{"compound": "Co2RhSb3", "space_group": "P-6m2", "method": "r2SCAN+rVV10", "energy of formation [eV/atom]": -0.20}
{"compound": "Co2Rh", "space_group": "Pnma", "system": "(103) surface", "method": "r²SCAN", "surface energy [J/m2]": 2.16}